Computed values

formula  symmetry  system  theory  F vibrational energy ħω (lowest of three modes, frozen host lattice) [meV]  intermediate ħω of the three localized F modes in a rigid host lattice [meV]  energy of the highest of the three local vibrational modes of F in a frozen host lattice [meV]
MoN (molybdenum mononitride)  Pnma, orthorhombic  fluorine interstitial defect, preferred site, F with 3 Mo and 4 N as neighbors, host N displaced from regular lattice positions  DFT (r2SCAN)  57  62  64
NbC (columbium carbide)  Fm-3m, cubic  fluorine interstitial defect, energetically most favorable site, F dislodges C and takes its place, 6 Nb and 4 C around F, host C moved off regular sites  DFT (r2SCAN)  29  31  39